At the DFT (LDA) level, BaTiO3 (perovskite, 8 f.u. cell, 6 Pb in place of Ba) (one SQS supercell, lattice and ions fully relaxed) (remark: not checked against measurements) shows a total energy relative to the perovskite end members (0.25 BaTiO3 + 0.75 PbTiO3) of 9.3 meV per formula unit.